Task: estimate the r²SCAN result for the (100) surface of Y2Mo4O15 (space group P21/c) (ending in half a plane of O over O and MoO, from the bulk band edges).
Answer: E$_{vac}$ − E$_{CBM}$ 4.99 eV

Q: What does r²SCAN with HSE06 band edges give for Cl$_\text{O}$ in AlVO$_{4}$ (space group P$\bar{1}$, triclinic) (2i site at (0.48, 0.38, 0.29), under the growth conditions most favorable for the defect) (remark: further charges may be stable)?
A: The charge-state +1 formation energy (E$_{F}$ at the VB maximum) is -1.21 eV and the charge-state 0 formation energy (E$_{F}$ at the VB maximum) is 1.84 eV.

Task: estimate the r²SCAN result for an Ag$_{6}$MnF$_{12}$(11$\bar{2}$0) slab (space group R$\bar{3}$, rhombohedral) (AgF termination above AgF and F).
Answer: γ$_{surf}$ 0.30 J/m²

Task: estimate the r²SCAN result for a LiBiF$_{6}$(01$\bar{1}$2) slab (space group R$\bar{3}$, rhombohedral) (a half-occupied layer of F termination above 2 F and LiBi).
Answer: γ$_{surf}$ 0.16 J/m²

Q: What does r²SCAN with HSE06 band edges give for C$_\text{O}$ in AlGeO$_{3}$ (space group P$\bar{3}$1m, trigonal)?
A: The E$_{ZPL}$ (hole capture, initial charge -1) is 3.15 eV, the lattice reorganization energy λ (h⁺ capture, initial q = -1) is 1.13 eV, the mean energy of the phonons coupled to hole capture by a centre of charge -1 is 70 meV, the HR factor S, lower limit (h⁺ capture, charge state -1) is 16.0, the classical barrier ΔE$_{b}$ for non-radiative hole capture in the -1 charge state is 0.90 eV and the vertical emission energy for radiative hole capture by the -1 state is 2.02 eV.

Task: estimate the HSE06 result for the (102) surface of Ag2AlBSe4 (space group I-4) (ending in Se over Ag2AlBSe, from the bulk band edges).
Answer: VBM depth below vacuum 6.16 eV

Q: What does r²SCAN give for a DyZn$_{12}$(101) slab (space group I4/mmm, tetragonal) (Zn termination above DyZn$_{4}$)?
A: The work function Φ is 4.07 eV.

Task: estimate the HSE06 result for a Ba$_{3}$Lu$_{4}$O$_{9}$(0001) slab (space group R32, rhombohedral) (Lu termination above 3 O, from the bulk band edges).
Answer: E$_{vac}$ − E$_{CBM}$ -1.99 eV

Task: estimate the r²SCAN result for the (100) surface of BaAg2O2 (space group I41/amd) (ending in half a plane of Ag over BaAgO2).
Answer: unoccupied surface-state position below the conduction band edge 0.70 eV and directionally averaged tensile surface stress 1.0 N/m

Task: estimate the r²SCAN+rVV10 with HSE06 band edges result for Cs$_\text{Rb}$ in Cs$_{2}$RbInP$_{2}$ (space group Ibam, orthorhombic) (at the chemical potential limit most favorable to the defect).
Answer: charge-state +2 formation energy (E$_{F}$ at the VB maximum) 0.96 eV, charge-state +1 formation energy (E$_{F}$ at the VB maximum) -0.03 eV and charge-state 0 formation energy (E$_{F}$ at the VB maximum) 0.05 eV

Q: What does r²SCAN+rVV10 with HSE06 band edges give for N$_\text{S}$ in KTbS$_{2}$ (space group R$\bar{3}$m, rhombohedral) (at the chemical potential limit most favorable to the defect)?
A: The formation energy with the Fermi level at midgap is 1.49 eV.

Q: What does r²SCAN+rVV10 with HSE06 band edges give for Ba$_\text{Cs}$ in anti-CdCl2-type Cs$_{2}$O?
A: The number of unpaired electrons (q = +1) is 0.00 and the number of unpaired electrons (q = 0) is 1.

Q: What does r²SCAN with HSE06 band edges give for Th$_\text{Na}$ in K$_{3}$NaTh$_{2}$O$_{6}$ (space group C2/c, monoclinic) (at the chemical potential limit most favorable to the defect)?
A: The formation energy with the Fermi level at midgap is 0.51 eV.

Task: estimate the r²SCAN result for the Vac$_\text{B}$-Mg$_\text{B}$ complex in hexagonal BN (remark: Mg_B–v_B(-2) may not be converged; Mg_B–v_B(-3) may not be converged; Mg_B–v_B can rearrange into a lower defect).
Answer: trap level E$_{t}$ − E$_{v}$ (3−/2−) 4.13 eV

Q: What does r²SCAN with HSE06 band edges give for Ge$_\text{P}$ in BaP$_{8}$ (space group P$\bar{1}$, triclinic) (2i site at (0.1, 0.73, 0.96), under the growth conditions most favorable for the defect)?
A: The formation energy with the Fermi level at midgap is 0.64 eV.

Q: What does DD-RSH-CAM give for Vac$_\text{Se}$ in Hg$_{2}$Cd$_{3}$SeS$_{4}$ (space group I$\bar{4}$m2, tetragonal) (remark: further charges may be stable)?
A: The trap level E$_{t}$ − E$_{v}$ (0/2+) is 1.03 eV and the trap depth E$_{c}$ − E$_{t}$ (0/2+) is 0.33 eV.

Task: estimate the r²SCAN result for the Zn$_\text{Ga}$-Cd$_\text{Ga}$ complex in GaN.
Answer: trap level E$_{t}$ − E$_{v}$ (−/0) 0.21 eV and trap level E$_{t}$ − E$_{v}$ (2−/−) 0.93 eV

Task: estimate the r²SCAN result for a 12R-Cs$_{2}$NaAlF$_{6}$(0001) slab (a half-occupied layer of Na termination above Cs and, on the other side, a half-occupied layer of Na termination above CsF$_{3}$).
Answer: average surface energy of the two slab faces 0.48 J/m², filled surface-state level above E$_{v}$ 0.44 eV and average of the principal surface stresses (mean of both faces, tension positive) 0.0 N/m

Q: What does r²SCAN give for the (110) surface of Y4CrOS6 (space group Pmn21) (ending in half a plane of Cr over 2 S)?
A: The γ$_{surf}$ is 0.72 J/m².

Task: estimate the r²SCAN result for an Y$_{3}$Pt(100) slab (space group Pnma, orthorhombic) (Y termination above Pt).
Answer: change in distance of the outermost Y atoms from the slab midplane on relaxation -0.23 Å

Q: What does r²SCAN with HSE06 band edges give for Y$_\text{Ba}$ in BaPt$_{2}$S$_{3}$ (space group P4$_{1}$2$_{1}$2, tetragonal) (at the chemical potential limit most favorable to the defect)?
A: The formation energy with the Fermi level at midgap is 1.99 eV.

Task: estimate the r²SCAN with HSE06 band edges result for Vac$_\text{Cu}$ in CuZn$_{2}$AlS$_{4}$ (space group I$\bar{4}$2m, tetragonal) (at the chemical potential limit most favorable to the defect).
Answer: formation energy with the Fermi level at midgap -0.27 eV

Task: estimate the r²SCAN with HSE06 band edges result for Hf vacancy in CaHfS3 (space group Pnma) (in the growth that favours it most) (remark: further charges may be stable).
Answer: formation energy with the Fermi level at midgap 2.33 eV

Task: estimate the HSE06 result for the Vac$_\text{As}$-Be$_\text{Al}$ complex in AlAs.
Answer: trap level E$_{t}$ − E$_{v}$ (0/2+) 0.66 eV, trap depth E$_{c}$ − E$_{t}$ (0/2+) 1.43 eV, trap level E$_{t}$ − E$_{v}$ (−/0) 1.73 eV and trap depth E$_{c}$ − E$_{t}$ (−/0) 0.36 eV

Task: estimate the HSE06 result for Mg on Hf's site next to Ti on Hf's site in monoclinic HfO2 (space group P21/c).
Answer: metastable trap level E$_{t}$ − E$_{v}$ (−/0) 1.75 eV, metastable trap depth E$_{c}$ − E$_{t}$ (−/0) 3.94 eV, metastable trap level E$_{t}$ − E$_{v}$ (2−/−) 1.01 eV and metastable trap depth E$_{c}$ − E$_{t}$ (2−/−) 4.68 eV

Q: What does r²SCAN give for Vac$_\text{Se}^{0}$ in BaCu$_{2}$Se$_{2}$ (space group Pnma, orthorhombic) (Wyckoff position 4c at (0.34, 0.25, 0.46), Se-rich limit) (remark: ends as Cu on Se's site beside a vacancy of Cu)?
A: The E$_{f}$ is 3.10 eV.

Q: What does HSE06 give for Li on Zn's site in Zn4TeSe3 (space group R3m) (site 3a at 0 0 0.75)?
A: The trap level E$_{t}$ − E$_{v}$ (−/0) is 0.08 eV and the trap depth E$_{c}$ − E$_{t}$ (−/0) is 1.44 eV.

Q: What does r²SCAN with HSE06 band edges give for Vac$_\text{N}$ in Zn$_{2}$GaPN$_{4}$ (space group I$\bar{4}$, tetragonal) (chemical potentials set by the host's decomposition products) (remark: further charges may be stable)?
A: The charge-state +3 formation energy (E$_{F}$ at the VB maximum) is -0.74 eV, the charge-state +2 formation energy (E$_{F}$ at the VB maximum) is -0.17 eV, the charge-state +1 formation energy (E$_{F}$ at the VB maximum) is 0.36 eV, the charge-state 0 formation energy (E$_{F}$ at the VB maximum) is 2.82 eV, the charge-state -1 formation energy (E$_{F}$ at the VB maximum) is 5.91 eV and the charge-state -2 formation energy (E$_{F}$ at the VB maximum) is 10.33 eV.

Q: What does r²SCAN+rVV10 give for an As$_{8}$Te$_{9}$(0001) slab (space group R$\bar{3}$m, rhombohedral) (Te termination above As, Te, As, Te and As and, on the other side, Te termination above As, Te, As, Te, Te, As, Te, As, Te and As)?
A: The average surface energy of the two slab faces is 0.18 J/m², the cleavage energy is 22.3 meV Å⁻² and the average of the principal surface stresses (mean of both faces, tension positive) is 0.2 N/m.

Q: What does r²SCAN give for vacancy-assisted diffusion of substitutional S on O sites in SnO$_{2}$ (space group P4$_{2}$/mnm, tetragonal) (rutile, q = +2)?
A: The migration energy along [0 0 1] is 2.19 eV, the energy at the top of the highest solute-atom jump is 2.05 eV and the upper bound on the 3D migration barrier is 2.24 eV.

Q: What does r²SCAN+rVV10 give for a C$_{26}$H$_{20}$N$_{4}$O$_{18}$Tb$_{2}$(1$\bar{1}$0) slab (space group P$\bar{1}$, triclinic) (H (out of C$_{2}$H$_{2}$O) termination above H, O (out of CO), H (out of CH), H (out of HO), O (out of HO), C (out of CH), C (out of CO), O, C$_{2}$HO (out of C$_{2}$H$_{2}$O) and C)?
A: The γ$_{surf}$ is 0.27 J/m².

Task: estimate the r²SCAN result for the (100) surface of NdNi2In intermetallic (space group Pmma, No. 51) (outermost layer a half layer of Ni, subsurface NdNiIn).
Answer: change in distance of the outermost Ni atoms from the slab midplane on relaxation -0.42 Å